Calculated properties

According to PET-MAD-S 1.6 (machine-learned potential), TaW2Al6 (C222) has a volume of 15.5 Å3/atom.
According to EAM (force field), Co2Cu5 (R-3m) has a C44 of 44.66 GPa, a VRH Poisson's ratio of 0.330, an isotropic aggregate VP of 4.870 km s⁻¹, a shear sound speed (polycrystalline) of 2.452 km s⁻¹ and a Debye temperature (elastic) of 361.3 K.
According to PBEsol, IrNi3Ge2Si2 (No. 6) (+2.4% uniaxial strain along [001]) has a volume of 13.2 Å3/atom.
According to SevenNet-0 (machine-learned potential), Pb2LaBiO6 (No. 12) has an enthalpy of formation of -1.65 eV per atom.
According to PBEsol, Mg2Ga2O5 (No. 194) has a shear modulus (VRH average) of 45.50 GPa, an isotropic Young's modulus in the Voigt–Reuss–Hill (VRH) scheme of 124.7 GPa, a C11 of 228.5 GPa, a C12 of 163.8 GPa and a C13 of 100.4 GPa.
At the PBEsol level, Ta3TiC2Pb2 (P3m1) shows an enthalpy of formation of -0.37 eV per atom.
At the HSE06 level, CoPt3 (No. 139) shows a calculated VBM–CBM gap of 0.00 eV.
According to PBEsol, Ti2TaAlIr4Ru8 (No. 42) has an enthalpy of formation of -0.32 eV per atom.